First-principles data

ωB97M-V/SMD//B3LYP-D4 with no outer waters gives aqueous [V(SO4)(H2O)5]⁺ (octahedral, triplet, ligand bound by 1 sulfuryl O; ligand, in any protonation state: sulfate) a Wiberg bond order from V to the ligand's sulfuryl O of 0.64, a lowest Wiberg bond order from V to water of 0.33 and a highest Wiberg bond order from V to water of 0.38.